DFT results

Q: What does HSE06 on r2SCAN geometries give for an O atom (bonded to 1 In and 3 Zn at 1.87 to 2.20 Å) in non-crystalline InGaZnO₄ (defect-free, quenched sample 2) (remark: such values missed their lab check; a learned potential made the glass)?
A: The ¹⁷O NMR quadrupolar coupling parameter C_Q is -2.59 MHz.